Computed values

With transition-state theory on rev-vdW-DF2//r2SCAN+rVV10, we obtain for the reaction HfCp(NMe2)3 → C11H22HfN3* + H* (by C-H scission; HfCp(NMe2)3 = (cyclopentadienyl)tris(dimethylamido)hafnium) at a full inhibitor layer of 1-hexyne (bound by BuCCH → C6H9* + ½ H2; 6.3 per nm²) on bare Ru(0001) (1.57 nm² cell, gas at 10 Pa) (remark: not checked against measurements; from a constrained structure, not a true saddle; the final products' energy is unknown; with estimated vibrations) a log10 of the site-normalized net reaction rate in s⁻¹ at 150 °C, with competing channels neglected of -105.7, a log10 of the site-normalized net reaction rate in s⁻¹ at 250 °C, with competing channels neglected of -86.8 and a log10 of the site-normalized net reaction rate in s⁻¹ at 350 °C, with competing channels neglected of -74.0.
Calculations on hexanethiol adsorbed on methylated amorphous SiO2 (a model of SiOCH), with 2.8 Si-CH3 and 1.4 OH per nm² (1.45 nm² cell) with transition-state theory on r2SCAN+rVV10 (remark: not checked against measurements; one patch of a glass that a learned potential made; the slab may have a lower form) yield an Arrhenius desorption activation energy of the intact molecule at 250 °C of 0.75 eV, a log10 A (s⁻¹), molecular desorption, 250 °C of 17.7, a lg(k_des/s⁻¹), molecular desorption, T = 150 °C of 8.7, a lg(k_des/s⁻¹), molecular desorption, T = 250 °C of 10.4, a lg(k_des/s⁻¹), molecular desorption, T = 350 °C of 11.6 and a lg(k_des/s⁻¹), molecular desorption, T = 450 °C of 12.4.
Calculations on an isolated [110] wire in vacuum, 0.82 nm in diameter, of MoSi₂ [I4/mmm] (18 atoms per unit cell, composition Mo₆Si₁₂) with PBEsol on rescaled r2SCAN geometries (remark: this method missed its lab check on elements' work functions) yield a Φ of 4.70 eV.
Calculations on antipolar orthorhombic (Pbca) ZrO2 with Y on 6.25% of the cation sites, Si on 3.12% of the cation sites and compensating vacancies on 1.56% of the O sites (stress-free, one quasi-random Zr29Y2SiO63 cell) with r2SCAN+rVV10 yield a unit-cell volume per cation site of 33.90 Å^3.
With r2SCAN on HSE06 geometries, we obtain for a V_O-In_Hf pair in monoclinic HfO₂ [P2₁/c] (charge +2, spin 1/2, on the O site with 3 Hf at a mean 2.08 Å, about C1 symmetry, nucleus: O with 3 Hf at 2.04 to 2.20 Å, 2.5 Å from the atom with the most spin) a nuclear quadrupole coupling constant of ¹⁷O of -2.81 MHz and a spin density integrated over the atom's Voronoi cell of 0.158 electrons.
With PBE0-D3(BJ), we obtain for the gas-phase reaction SbH2(NiPr2) → SbH + HNiPr2 a size of the imaginary frequency along the reaction coordinate at the transition state of 1438 cm-1, a TS Sb-H bond distance (cleaving bond) of 1.800 Å, a TS Sb-N bond distance (cleaving bond) of 2.200 Å and a d_TS(N-H), forming bond of 1.509 Å.
Calculations on the gas-phase dissociation BMe(NEt2) → B(NEt2) + CH3 with CCSD(T)//ωB97X-D3(BJ) (remark: not checked against measurements) yield a D_0 of 2.81 eV.
Calculations on the reaction CH3CHCH* → CH2CHCH* + H* on Cu(111) with RPBE//rev-vdW-DF2 (remark: not checked against measurements) yield an energy of reaction with all species adsorbed separately of 0.77 eV.